First-principles data

Compound & Space group & System & Method & Remark & Result \\
\hline
K3Na3H4F2 & Cm & - & r2SCAN & - & electron band mass 0.64 m0 \\
L12 Fe3Pt & - & - & PBEsol & without LO-TO splitting & maximum zone-center phonon frequency (no LO-TO splitting) 291 1/cm \\
Cd3Be2SeTe4 & I-4m2 & - & PBEsol & - & elastic constant C13 41.45 GPa; elastic constant C33 72.96 GPa; elastic constant C44 23.13 GPa; Poisson's ratio νH in the Hill approximation 0.327; longitudinal acoustic velocity (polycrystalline average) 3.663 km/s; transverse sound velocity vt of the polycrystalline aggregate 1.858 km/s \\
In2GaSb3 & P3m1, trigonal & - & r2SCAN+SOC & - & volume per atom 33 Å³ per atom \\
CaRhSi & P4/nmm, tetragonal & - & HSE06 & - & electronic density of states near the Fermi level (within about 0.2 eV) 0.398 states/eV per atom; shear modulus (VRH average) 50.72 GPa; VRH-averaged elastic modulus E 122.0 GPa; elastic constant C11 185.7 GPa; elastic constant C12 66.83 GPa; elastic constant C13 45.45 GPa \\
Zr2MoC & P-6m2, hexagonal & - & SevenNet-0 (machine-learned potential) & - & elastic constant C44 14.40 GPa; Poisson's ratio νH in the Hill approximation 0.389; longitudinal acoustic velocity (polycrystalline average) 4.817 km/s; transverse sound velocity vt of the polycrystalline aggregate 2.054 km/s; θD from the mean sound velocity 269.3 K \\
ordered CdS0.8Se0.2 & R3m, rhombohedral & at 2 GPa & MGGAC & - & calculated lowest direct bandgap 1.847 eV \\
PdInSn & Cmmm & - & HSE06 & - & ΔEf -0.5 eV/atom \\
Y4Ge2Br3Cl & Cm, monoclinic & - & HSE06+D3(BJ) & - & calculated band-gap energy 0.5 eV \\
orthorhombic perovskite yttrium indium oxide & - & ε_biax = +3% in the (001) plane, all other strains zero & HSE06 & - & mean nearest-neighbour (NN) spacing 2.181 Å; shortest In nearest-neighbour distance 2.143 Å; largest In–ligand distance in the first coordination shell 2.285 Å \\
RbYIn2Br6 & R3, rhombohedral & - & PBEsol & - & direction-averaged hole mass mh (harmonic mean) 1.050 m0; shear modulus (VRH average) 2.53 GPa; VRH-averaged elastic modulus E 7.14 GPa; elastic constant C11 20.61 GPa; elastic constant C12 17.53 GPa \\
Cs3Li3Sb2 & R-3m & - & r2SCAN+D3(BJ)-ATM & - & ΔEf -0.6 eV/atom \\
TiSiC2 & P-4m2, tetragonal & +2% uniaxial deformation along [001], cell otherwise fixed & LDA & doubtful: the gap is so narrow that the bands may be crossed or inverted & calculated lowest direct bandgap 0.134 eV \\
Ag2HgGaF6 & C2/m & - & PBEsol & without LO-TO splitting & maximum zone-center phonon frequency (no LO-TO splitting) 513 1/cm \\
ZnHOF & R3m, rhombohedral & starting from the monoclinic Cm structure & GW (G₀W₀@r2SCAN) & - & calculated lowest direct bandgap 6.191 eV \\
Sc2N & P-3m1, trigonal & - & AM05 & - & electronic density of states near the Fermi level (within about 0.2 eV) 0.955 states/eV per atom; mean carrier speed at the Fermi energy 2.446 10⁵ m/s; shear modulus (VRH average) 31.70 GPa; VRH-averaged elastic modulus E 86.02 GPa; elastic constant C11 234.0 GPa; elastic constant C12 64.85 GPa \\